Within hybrid DFT (HSE06), the Zn-C pair (Zn_Al–C_O) in sapphire (aluminium oxide) (lowest formation energy configuration for each q) (remark: not checked against measurements) is found to have a change in formation energy at a hydrostatic volume change of -1.5% (charge +1, Fermi level at the valence band top) of 216 meV, a change in formation energy at a hydrostatic volume change of +1.5% (charge +1, Fermi level at the valence band top) of -219 meV, a change in formation energy at -2% biaxial strain in the (001) plane (charge +1, Fermi level at the valence band top) of 673 meV, a change in formation energy at +2% biaxial strain in the (001) plane (charge +1, Fermi level at the valence band top) of -480 meV, a change in formation energy at -1% strain under uniaxial stress along [100] in the most favourable orientation (charge +1, Fermi level at the valence band top) of 40 meV and a change in formation energy at +1% strain under uniaxial stress along [100] in the most favourable orientation (charge +1, Fermi level at the valence band top) of -198 meV.
The Nb-N pair (Nb_Zr–N_O) in monoclinic zirconium oxide (charge +1, spin 1/2, on the O site with 3 Zr at a mean 2.09 Å, about C1 symmetry, nucleus: O with 3 Zr at 2.06 to 2.15 Å, 2.82 Å from the atom with the most spin) was studied in hybrid DFT (HSE06) (remark: this charge is never the stable one), where its net p spin on the atom (in its PAW sphere) equals 0.018 electrons.
Within RPBE, Te on Cu sites at the Σ9 (221)[1-10] STGB in fcc Cu (boundary area 0.39 nm² per tellurium atom, laterally clamped tension normal to the boundary at 0 K, bicrystal with 80 sites, least width 5.1 Å, boundary spacing 12 Å, clean bicrystal length as gauge length, tension counted positive) is found to have a normal stress (at 0% strain) of -4.9 GPa, a normal stress (at 3% strain) of 0.0 GPa, a normal stress (at 6% strain) of 3.9 GPa, a normal stress (at 9% strain) of 6.7 GPa, a normal stress (at 12% strain) of 7.7 GPa and a normal stress (at 12.75% strain) of 6.2 GPa.
perovskite BaTiO3 with 1 Y for Ti and 1 F for O in 8 formula units (lowest arrangement found, stress-free, space group P1, pseudocubic axes a ≤ b ≤ c) was studied in DFT (LDA) (remark: the same calculation in r2SCAN+rVV10 missed its lab check; the cell is polar, so this may be a frozen ferroelectric's response), where its soft-mode share of the ionic permittivity along b equals 0.24 and its soft-mode share of the ionic permittivity along c equals 0.16.
gaseous Hf(NMe2)4 (name: tetrakis(dimethylamido)hafnium (TDMAH)) was studied in G0W0@ωB97X-D3(BJ)//ωB97X-D3(BJ) (remark: not checked against measurements), where its binding energy of occupied level 7 (counted from the highest, with levels of like energy grouped) equals 13.6 eV, its binding energy of occupied level 8 (counted from the highest, with levels of like energy grouped) equals 14.8 eV, its binding energy of occupied level 9 (counted from the highest, with levels of like energy grouped) equals 15.2 eV, its binding energy of occupied level 10 (counted from the highest, with levels of like energy grouped) equals 15.4 eV, its binding energy of occupied level 11 (counted from the highest, with levels of like energy grouped) equals 15.8 eV and its binding energy of occupied level 12 (counted from the highest, with levels of like energy grouped) equals 19.6 eV.
An As atom (bonded to 2 Ga at 2.52 to 2.56 Å, 1 As at 2.57 Å and 1 In at 2.78 Å; 1.8 Å from the defect's centre; 1.4 Å into the In0.5Ga0.5As from the interface) at an As dangling bond (backed by two Ga and one In) with added F (charge 0; 0.3 Å into the amorphous Al2O3 from the interface) in a stack of Al2O3 on (110)-oriented In0.5Ga0.5As was studied in r2SCAN ΔSCF on HSE06 geometries (remark: atoms' shifts narrowly missed their lab check; one small model of the interface; the alloy is an ordered stand-in; the passivant doesn't stay bonded at the defect; the defect has rebonded away from its first site), where its core-level As 3d binding-energy shift (relative to the same atom without the defect) equals -0.26 eV.
Within transition-state theory on r2SCAN+rVV10, the reaction Ge2H6(g) → Ge2H5* + H* (dissociative adsorption) at two top atoms that face each other across a trough (bare Si and bare Si) on otherwise H-covered Si(110) (1.25 nm² cell) (remark: this method missed its lab check on barriers; a barrierless path may exist) is found to have a log10 of the rate of crossing the barrier in s⁻¹ (from the gas at 1 Torr, per free site, 400 °C) of 2.8, a log10 of the rate of crossing the barrier in s⁻¹ (from the gas at 1 Torr, per free site, 600 °C) of 2.5, a log10 of the rate of crossing the barrier in s⁻¹ (from the gas at 1 Torr, per free site, 800 °C) of 2.4, a log10 of the rate of crossing the barrier in s⁻¹ (from the gas at 1 Torr, per free site, 1000 °C) of 2.3, a log10 of the rate constant of crossing the barrier in s⁻¹ (from the adsorbed state, 400 °C) of 12.0 and a log10 of the rate constant of crossing the barrier in s⁻¹ (from the adsorbed state, 600 °C) of 12.1.
Within transition-state theory on r2SCAN+rVV10, one Ar atom in silicon-rich hydrogenated amorphous silicon nitride (SiN:H) with 13% H (modelled as Si52N56H16) (at one cell's bottleneck, in a ring of 6 Si and 4 N atoms, centred 1.06 Å from the nearest atom of the undisturbed glass, closest contact Ar to H 2.13 Å) (remark: not checked against measurements; the glass is a bond-switching model; uncertain by an order of magnitude or more; a real film may be far more permeable) is found to have a log10 of the permeability in mol/(m s Pa) (that cell's, dilute gas, 25 °C) of -106.1, a log10 of the permeability in mol/(m s Pa) (that cell's, dilute gas, 200 °C) of -72.2 and a log10 of the permeability in mol/(m s Pa) (that cell's, dilute gas, 400 °C) of -55.0.
Within r2SCAN+rVV10, H-passivated 4H-SiC(000-1), one H on each outermost C, after 1.0 HCl per nm² have been taken up (0.98 nm² supercell) (remark: a rebuilt layer, which a real surface needn't reach; from a provisional projection; on the hexagonally stacked one of this polytype's two terraces) is found to have a mean ICOHP of the intact back bonds to C before the modification (surface Si bonded to 1 Cl of the added atoms) of -7.27 eV and a mean ICOHP of the intact back bonds to C after the modification (surface Si bonded to 1 Cl of the added atoms) of -7.30 eV.
The H-N pair (H_i–N_P) in zincblende gallium(III) phosphide (charge 0, spin 1/2, about C3v symmetry, nucleus: P with 4 Ga at 2.33 to 2.36 Å, 2.33 Å from the atom with the most spin, mean of 3 alike) was studied in r2SCAN on HSE06 geometries (remark: the isotropic part lacks core polarization), where its isotropic ³¹P hyperfine coupling a equals 66.7 MHz and its axial ³¹P hyperfine coupling b (A∥ = a + 2b) equals 12.5 MHz.
A free-standing 1.29 nm thick (001) film of Pt2Si (I4/mmm) (9 atomic layers, both faces Si-terminated, 300 K, current along [110]) was studied in RPBE on rescaled r2SCAN geometries (remark: not checked against measurements), where its ballistic conductance per width (Fermi level shifted by -0.2 eV) equals 8.62 G₀/nm, its ballistic conductance per width (Fermi level shifted by -0.1 eV) equals 8.27 G₀/nm, its ballistic conductance per width (Fermi level shifted by +0.1 eV) equals 6.91 G₀/nm and its ballistic conductance per width (Fermi level shifted by +0.2 eV) equals 7.20 G₀/nm.
Within rev-vdW-DF2, SiH2Cl2 adsorbed on Si-terminated Mo3Si(110) precovered with 3.7 PF3 per nm² (1.35 nm² cell) (remark: the layer rearranges into a higher form than its reference, and a lower one may exist; an adsorbed state may be short-lived) is found to have a net Bader charge on the adsorbate of -0.39 e, a work function change on adsorption of 0.04 eV and a highest harmonic wavenumber of the adsorbate of 1582 cm-1.
Within r2SCAN+rVV10, the band of the Hf-O stretch of OH bonded to Hf (mixed with the bend of OH bonded to Hf; 2 modes per cell) at the reacting site before the step O-H* + HfCl4 → O-HfCl3* + HCl on OH-terminated amorphous HfO2 (6.7 OH nm⁻²) (1.2 nm² surface cell) (remark: such values missed their lab check in r2SCAN+rVV10; one small patch, and a learned potential made the glass) is found to have a harmonic wavenumber of the band's lowest mode of 543 cm-1 and a harmonic wavenumber of the band's highest mode of 575 cm-1.
Within binary-encounter-Bethe (BEB) theory on Hartree-Fock orbitals with an ωB97M-V threshold, gaseous ZnMe(OMe) (name: methoxo(methyl)zinc) (remark: this method missed its lab check) is found to have a peak total electron-impact ionization cross section of 10.2 Å².
N hopping between interstitial positions in niobium trialuminide (I4/mmm) (along [001], the slowest diffusion direction) was studied in r2SCAN + harmonic transition-state theory (remark: not checked against measurements), where its log10 of the diffusivity in m²/s (100 °C) equals -24.2, its log10 of the diffusivity in m²/s (400 °C) equals -15.8, its log10 of the diffusivity in m²/s (800 °C) equals -12.0, its activation energy of diffusion (Arrhenius slope at 400 °C) equals 1.38 eV and its log10 of the diffusion prefactor D0 in m²/s (400 °C) equals -5.5.
A Ti atom (bonded to 3 O at 1.82 to 2.17 Å and 2 N at 2.09 to 2.21 Å; bonded to the added O; 1.0 Å outside the electrode's outer plane) at interstitial O (1.8 Å into the amorphous Ta2O5 from the electrode's outer plane) in a stack of amorphous Ta2O5 film with TiN(001) top and bottom electrodes and 5.2 × 10¹⁴ cm⁻² of extra oxygen was studied in PBEsol ΔSCF on r2SCAN geometries (remark: atoms' shifts narrowly missed their lab check; one small model of the interface; includes a wider rearrangement of the stack), where its core-level Ti 2p3/2 binding energy (from the Fermi level, calibrated to one measured line) equals 456.75 eV, its core-level Ti 2p binding-energy shift (relative to the mean line inside the electrode without the defect) equals 1.25 eV, its initial-state part of the Ti 2p shift (relative to the mean line inside the electrode without the defect) equals 1.31 eV and its final-state (screening) part of the Ti 2p shift (relative to the mean line inside the electrode without the defect) equals -0.06 eV.
gaseous GaS (name: gallium monosulfide) was studied in binary-encounter-Bethe (BEB) theory on G0W0 levels//ωB97X-D3(BJ) (remark: this method missed its lab check), where its peak total electron-impact ionization cross section equals 7.81 Å².
a 6-atom zinc cluster supported on bare β-Si3N4(0001) (lowest-energy structure found, unreacted with the surface) was studied in HSE06+D3(BJ)//r2SCAN+rVV10 (remark: the same calculation in r2SCAN+rVV10 missed its lab check; the intact adatom is only metastable; the surface is metastable, as it has a lower form; the flat form isn't level), where its binding energy per atom against isolated adatoms (positive if bound) equals 0.18 eV.
A Cl interstitial defect (Cl_i) in tungsten monocarbide (P-6m2) (kick-out configuration with Cl on the C site, in equilibrium with 1 bar Cl2, provided no compound precipitates) was studied in r2SCAN+rVV10 on rescaled r2SCAN geometries (remark: not checked against measurements; the small cell strains the interstitial, raising its energy), where its log10 of the solubility in Cl atoms per host atom (100 °C) equals -118.8, its log10 of the solubility in Cl atoms per host atom (400 °C) equals -67.9 and its log10 of the solubility in Cl atoms per host atom (800 °C) equals -44.2.
Within DFT (r2SCAN), the O self-interstitial (O_i) in cubic yttrium(III) oxide (Ia-3) (charge +1, C1 symmetry, local vibrational mode: the only one, mainly a stretch of O-O) (remark: its lab check passed, but had no case like this) is found to have an isotope shift of the harmonic wavenumber (¹⁸O in place of ¹⁶O at the defect's O) of -29.6 cm-1 and an isotope shift of the harmonic wavenumber (¹⁸O in place of ¹⁶O at an O 1.35 Å from the defect's O) of -29.1 cm-1.
Within RPBE on r2SCAN geometries, substitutional La on the Si site (La_Si) in moly disilicide (I4/mmm) (remark: not checked against measurements; may not be converged with the cell's size) is found to have a solution energy (against bulk La and bulk Si) of 4.62 eV.
Ge–O bond cleavage in Ge(OH)3-OGe(OH)3 (a cluster model of GeO2) by OH⁻ in aqueous solution (+1 explicit H2O, [etchant] = 1 M, associative route) was studied in ωB97M-V/SMD//B3LYP-D4 (remark: this method missed its lab check; with so few waters the barrier may be far off), where its Gibbs energy barrier at 25 °C (largest rise from the reactants or any minimum reached first) equals 37.1 kJ/mol and its log10 of the Eyring rate per bond in s⁻¹ (25 °C, 1 mol/L of etchant) equals 6.3.
Within rev-vdW-DF2, CH3 adsorbed on Al-terminated RuAl(100) carrying 2.5 preadsorbed C2H5C5H4 per nm² (supercell area of 1.61 nm²) (remark: the layer rearranges into a higher form than its reference, and a lower one may exist; the search may have missed a lower arrangement of the layer) is found to have a net Bader charge on the adsorbate of -0.78 e, a work function change on adsorption of 0.15 eV and a highest harmonic wavenumber of the adsorbate of 2999 cm-1.
Sn migration by the interstitial mechanism in Nb4N3 (I4/mmm) was studied in PBEsol on r2SCAN geometries (remark: not checked against measurements), where its migration barrier (within the (001) plane) equals 3.04 eV, its upper bound on the migration barrier (in all three dimensions) equals 4.01 eV and its solution energy at the highest saddle (against bulk Sn) equals 10.29 eV.
Within PBEsol ΔSCF on r2SCAN+rVV10 geometries, an I atom (bonded to 3 W of the surface) of reacted TiI4 (split into I3Ti (on W) and I (on W)) on bare W(110) (coverage 0.88 per nm²) (remark: its lab check passed, but had no case like this; other products may be lower) is found to have a core-level I 3d5/2 binding energy (from the Fermi level, calibrated to one measured line) of 620.45 eV.
Within hybrid DFT (HSE06), substitutional W on the Ga site (W_Ga) in ZB gallium(III) arsenide (charge +1, spin 1, about Td symmetry, nucleus: Ga with 4 As at 2.45 to 2.49 Å, 4.04 Å from the atom with the most spin, mean of 12 alike) (remark: the isotropic part lacks core polarization) is found to have an isotropic ⁶⁹Ga hyperfine coupling a of 52.7 MHz and an axial ⁶⁹Ga hyperfine coupling b (A∥ = a + 2b) of 3.01 MHz.
Within optB88-vdW on rev-vdW-DF2 geometries, an ordered monolayer of the phosphonic acid C7H9O3P (R-PO(OH)2 → RPO3H* + ½ H2, R = benzyl) on clean cobalt (0001) surface (remark: not checked against measurements; a small difference, which magnifies errors) is found to have a reaction energy per added molecule (on going from 3.17 to 3.81 per nm², negative if favourable) of -2.6 eV and a reaction energy per added molecule (on going from 3.81 to 4.76 per nm², negative if favourable) of -2.7 eV.
a single Ir atom adsorbed on monolayer 1T-ZrS2 was studied in DFT-PBEsol (remark: the same calculation in r2SCAN+rVV10 missed its lab check on barriers), where its hopping diffusion barrier in the easiest direction equals 0.714 eV.
Within harmonic transition-state theory on rev-vdW-DF2, SiBr2N(CH3)2* dissociation to SiBrN(CH3)2* + Br* over Si-terminated HfSi(210) (lattice constants b < c < a) (remark: this method missed its lab check on barriers; a bond is so stretched that an adsorbate may be little more than its pieces; no saddle was found on the path) is found to have a log10 of the forward rate constant in s⁻¹ (200 °C) of 12.8, a log10 of the forward rate constant in s⁻¹ (300 °C) of 12.9 and a log10 of the forward rate constant in s⁻¹ (400 °C) of 13.0.
the aqueous conversion of [WO2(C3H3O4)2(H2O)] (octahedral, singlet, ligand bound by 3 carboxyl O, protonated at carboxyl O ×2) to [WO2(C3H3O4)(C3H4O4)(OH)] (octahedral, singlet, ligand bound by 3 carboxyl O, protonated at carboxyl O ×3) (balanced by liquid water; ligand, in any protonation state: malonate) was studied in ωB97M-V/SMD//B3LYP-D4 with 12 explicit outer waters and a learned potential's vibrations (remark: not checked against measurements; unsure by about 10 kJ/mol; a species often fell apart among outer waters), where its standard Gibbs energy change at 25 °C equals 10.0 kJ/mol.
Within DFT (r2SCAN), the Ga-Al pair (Ga_Sn–Al_Sn) in rutile stannic oxide (lowest formation energy configuration for each q) (remark: the pair may not be bound; not checked against measurements) is found to have a relaxation volume (charge -2, Fermi level at the valence band top) of -11.1 Å³, a relaxation volume (charge -2, Fermi level at the conduction band bottom) of -28.2 Å³, a slope of the formation energy with tensile biaxial strain in the (001) plane (charge -2, Fermi level at the valence band top) of 106 meV/% and a slope of the formation energy with tensile strain under uniaxial stress along [100] (charge -2, Fermi level at the valence band top) of 21 meV/%.
Within r2SCAN+rVV10, rock salt-type GaN:Mg,W (25% Mg, 8.33% W, relative to all cations) (zero pressure, one Ga32Mg12W4N48 SQS) is found to have a volume per cation site of 19.36 Å³.